BLYP run on tetragonal lithium lutetium fluoride finished: volume = 12.2 Å^3/atom